Simulation summary

wurtzite GaN (space group P6₃mc), Sc–vacancy defect pair (ScGa–VN), charge +2, spin 1/2, about Cs symmetry, nucleus: N with 4 Ga at 1.90 to 1.98 Å, 3.73 Å from the atom with the most spin, mean of 4 alike; HSE06; N_p↑ − N_p↓ in the atom's PAW sphere: 0.022 electrons
a shorted capacitor of wurtzite ZnO (0001) between MoSi2(110) electrodes, 8 cation planes thick, tetragonal MoSi2 strained to fit the film, abrupt single-domain model; HSE06 band edges on the r2SCAN+rVV10 line-up (remark: this method missed its lab check; the electrode is strained by up to 5.6%; carriers spilled into the film in r2SCAN+rVV10, so barriers and fields reflect a pinned band edge, not the interface); E_C − E_F at the interface that the polarisation points away from: -0.31 eV; φ_Bn at the interface where P points from the film into the electrode: 0.60 eV; hole barrier Φ_h at the interface with negative bound polarization charge: 2.86 eV; Schottky barrier for holes Φ_Bp (P toward the contact): 1.95 eV
single O vacancy near where Al₂O₃ meets the Ga-terminated (001) face of GaAs, 4.7 Å into the amorphous Al2O3 from interface 2, the lower cation-terminated (001) face of GaAs against Al2O3, at a site bonded to 4 Al; HISS (remark: one site in one model; includes a wider rearrangement of the stack; not converged with the cell's size; a lower structure may be missing; the same calculation in HSE06 missed its lab check); defect transition level (+2/0) above E_V of GaAs: 1.59 eV
zircon-type ZrSiO₄, F–N defect pair (FO–NO), charge +1, spin 1/2, about Cs symmetry, nucleus: F with 1 Si at 1.66 Å and 2 Zr at 2.34 to 2.61 Å, part of the defect, 2.61 Å from the atom with the most spin; HSE06; net spin within the atom's Voronoi cell: -0.001 electrons
ordered ZnSe₀.₂₅S₀.₇₅ (space group P4̄3m), substitutional P on the S site (PS), ordered phase of the alloy; r²SCAN; Bader charge of the P atom in charge state -1: -0.93 e
clean Cu(111) surface, one impact of a neutral 35 eV Ar atom, normal incidence, aimed 0.1 Å from the center of the widest gap in the top layer, impact parameters 1.36 and 1.47 Å to two top-layer Cu atoms, slab temperature 0 K, depth measured from the topmost host atom (negative above it); r2SCAN molecular dynamics (remark: one trajectory, not a mean); nearest-neighbor distance d_NN of the projectile at 27.8 fs: 1.58 angstrom; nearest-neighbor distance d_NN of the projectile at 41.2 fs: 1.91 angstrom; nearest-neighbor distance d_NN of the projectile at 113.6 fs: 2.72 angstrom; nearest-neighbor distance d_NN of the projectile at 158.6 fs: 3.16 angstrom; nearest-neighbor distance d_NN of the projectile at 197.5 fs: 3.58 angstrom; nearest-neighbor distance d_NN of the projectile at 235.5 fs: 4.34 angstrom
reaction Al(Me-amd)(CH3)2* → Al(Me-amd)(CH3)* + CH3* on Al/Cu-terminated η2-CuAl(001) (axes b < c < a), Me-amd: N,N'-dimethylacetamidinate; r2SCAN+rVV10//rev-vdW-DF2 (remark: this method puts whole depositions too far uphill); reaction energy at infinite separation of the adsorbed species: -0.77 eV
α-Ge, substitutional Co impurity (CoGe), neutral charge state, 1 unpaired electron, defect concentration 1 × 10²⁰ cm⁻³; HSE06 (partly with r2SCAN force constants) + T-matrix and Boltzmann transport (remark: the same calculation in r2SCAN missed its lab check; leaves out scattering by the defect's spin or reorientation; from a small supercell, whose images affect the defect strongly); LTC at room temperature with the defect modelled solely by its mass difference ΔM: 65.6 W/m-K; lattice thermal conductivity at room temperature with defect scattering from force-constant changes only: 33.5 W/m-K
reaction of MoF₅ with N₂H₄ to form Mo(NH₂NH)F₄ and HF in the gas phase; transition-state theory with Eckart tunneling on r2SCAN-D4//ωB97X-D3(BJ) (remark: the same calculation in ωB97M-V missed its lab check on rates; overstated, as the saddle lies below the reactants); log10 of the high-pressure-limit rate constant (cm³ molecule⁻¹ s⁻¹) at 100 °C: -9.4; log10 of the high-pressure-limit rate constant (cm³ molecule⁻¹ s⁻¹) at 200 °C: -9.7; log10 of the high-pressure-limit rate constant (cm³ molecule⁻¹ s⁻¹) at 300 °C: -10.5; log10 of the high-pressure-limit rate constant (cm³ molecule⁻¹ s⁻¹) at 400 °C: -11.1
bare Ir(111) surface, ordered monolayer of the carboxylic acid C12H24O2 (R-COOH → RCOO* + ½ H2, R = undecyl), coverage 5.24 molecules nm⁻², 1 per surface cell; rev-vdW-DF2; number of gauche defects in the tails: 0 per cell; avg. no. of bonds to substrate: 2 per molecule; average adsorbate–substrate bond length d(O–Ir): 2.12 angstrom
third transition state in the aqueous cleavage of the Si-C bond of SiF3-CH2NH2 (a cluster model of a low-k film, as made or after a plasma) by HF2⁻, 3 further explicit waters, etchant at 1 mol/L, associative path; at this point: Si-C breaks and 3 H transfers; B3LYP-D4/C-PCM; Si–C distance to the leaving group: 2.851 angstrom; imaginary frequency magnitude: 871 1/cm
magnesium- and tungsten-codoped wurtzite GaN, with 37.5% and 12.5% of cation sites occupied, respectively, cell relaxed to zero stress, single Ga₂₄Mg₁₈W₆N₄₈ SQS, all units switched together via the layered hexagonal phase; r2SCAN+rVV10 (remark: an electronic state is unsure); mean anion displacement between the two polarization states, relative to the cations: 1.167 angstrom; effective charge of an anion over its travel: -3.04 e
amorphous In-Ga-Zn oxide (In:Ga:Zn = 3:1:1), Zn atom (bonded to 4 O; 3.32 Å from the defect) at an O vacancy with one H 2.1 Å away (charge -1; as H on metal; the missing O was bonded to 1 In and 3 Zn; the metals nearest to the vacant site are Zn at 1.6 Å, Zn at 1.9 Å, In at 2.0 Å, Zn at 2.7 Å and Zn at 3.3 Å); LAK on r2SCAN geometries (remark: such values missed their lab check; a learned potential made the glass; it may ionize in a larger cell; metals trap two of the electrons, and in HSE06 such forms are almost never as stable as charge +1); ⁶⁷Zn quadrupolar coupling constant C_Q: -12.7 MHz
hexagonal BN, B–N defect pair (BN–NB), at the measured lattice, charge -1, spin 1/2, about C1 symmetry, nucleus: B with 2 N at 1.38 to 1.47 Å and 1 B at 1.60 Å, 1.6 Å from the atom with the most spin; HSE06 (remark: this charge is never the stable one; in a test radical the isotropic part was over 25% off the all-electron value); isotropic hyperfine parameter a for ¹¹B: -5.18 MHz; dipolar hyperfine coupling T of ¹¹B (A∥ = a_iso + 2T): 16.5 MHz
single Ta adatom on β-Si3N4(10-10) with 4.5 NH2 and 4.5 NH per nm², unreacted with the surface; rev-vdW-DF2 (remark: the same calculation in r2SCAN+rVV10 missed its lab check); energy gain on adsorption of an isolated atom, E(slab) + E(free atom) − E(adatom/slab): 1.82 eV
perovskite BaTiO3 with 1 Cd for Ba in 8 formula units, stress-free, space group Cm; DD-PBE0 on r2SCAN+rVV10 geometries (remark: not checked against measurements; functionals give different space groups); calculated bandgap energy: 3.4 eV
Ga vacancy near the interface of coherently strained Al₀.₅Ga₀.₅N on GaN(0001), 3.5 Å into Al₀.₅Ga₀.₅N from interface 2, N-face GaN (0001̄) / Al₀.₅Ga₀.₅N, 4-fold N coordination; HSE06 (remark: one site in one model; this method missed its lab check); defect transition level (0/-1) above E_V of GaN: 1.23 eV; thermodynamic transition level (0/-1), energy below the conduction band edge of GaN: 1.98 eV; defect transition level (0/-1) above E_V of Al₀.₅Ga₀.₅N: 1.65 eV; thermodynamic transition level (0/-1), energy below the conduction band edge of Al₀.₅Ga₀.₅N: 2.50 eV; defect transition level (-1/-2) above E_V of GaN: 1.66 eV; thermodynamic transition level (-1/-2), energy below the conduction band edge of GaN: 1.55 eV
amorphous In-Ga-Zn-O (In:Ga:Zn = 1:4:1), In atom (with a share of the trapped electrons; neighbours O at 2.08, 2.12, 2.18, 2.54 and 2.60 Å; nearest metal Ga at 3.01 Å; 1.94 Å from the defect) at an O vacancy (charge 0; the missing O was bonded to 1 In and 2 Ga; nearest metals Ga at 1.3 Å, In at 1.9 Å, Ga at 2.0 Å, Zn at 3.3 Å and Ga at 3.4 Å); HSE06 ΔSCF on r2SCAN geometries (remark: not checked against measurements; a learned potential made the glass); In 3d core-level shift (CLS) from the mean In binding energy in the pristine film: -0.19 eV
bare Ni(111) surface, ordered monolayer of the sulfonic acid C8H18O3S (R-SO3H → RSO3* + ½ H2, R = octyl), coverage 3.85 molecules nm⁻², 1 per surface cell; rev-vdW-DF2 (remark: this kind of calculation missed its lab check; such changes were mostly too negative); coating-induced work function change: -0.40 eV
wurtzite ZnO(101̄0) hydroxylated to 3.0 terminal and 3.0 bridging OH plus 3.0 adsorbed H₂O per nm², N atom (in C9H24HfN3; bonded to 2 C and Hf; one of 3 alike) of the adsorbed product of the step O-H* + Hf(NEtMe)4 → O-Hf(NEtMe)3* + HNEtMe, 0.75 nm⁻² coverage; PBEsol ΔSCF on r2SCAN+rVV10 geometries (remark: not checked against measurements; the product may have lower forms); XPS chemical shift of N 1s referenced to N bonded to 2 C and one Hf in TEMAHf vapor: -1.03 eV
amorphous In-Ga-Zn oxide (In:Ga:Zn = 3:2:1), O atom (bonded to 1 In and 2 Ga; 2.93 Å from the defect) at interstitial H (charge +1; as a hydroxyl; nearest metals Ga at 2.5 Å, In at 2.6 Å, In at 2.8 Å, In at 3.1 Å and In at 3.3 Å); LAK on r2SCAN geometries (remark: such values missed their lab check; a learned potential made the glass); C_Q (e²qQ/h) of ¹⁷O: 3.40 MHz
V_N defect in the interface region of Si₃N₄ on GaN(11̄00), 1.6 Å into the GaN from interface 2, site bonded to 4 Ga; TASK (remark: one site in one model; not converged with the cell's size; the same calculation in HSE06 missed its lab check); defect transition level (+3/+1) above E_V of GaN: 0.30 eV
decomposition of adsorbed SiH₄ to adsorbed SiH₃ and adsorbed H on silicon-terminated C54 TiSi₂(111) with 15.4 preadsorbed fluorine atoms per square nanometer, supercell area of 1.36 nm²; RPBE//rev-vdW-DF2 (remark: the layer has a lower arrangement that the search missed; the surface itself rearranges; counts from the reactant's rearranged layer; may include a further rebuilding of the surface; the barrier may be too low, as DFT didn't follow the whole path); apparent activation barrier, referenced to the gas-phase reactant: 2.01 eV
AlAs (F-43m) with Si replacing 3.12% of the As atoms (6.8×10²⁰ cm⁻³), regularly spaced neutral dopants, constrained to the pristine r2SCAN cell, no SO coupling; HSE06 on r2SCAN geometries (remark: not checked against measurements); valence band maximum relative to the Fermi level: 0.126 eV; ε_c − ε_F: 2.069 eV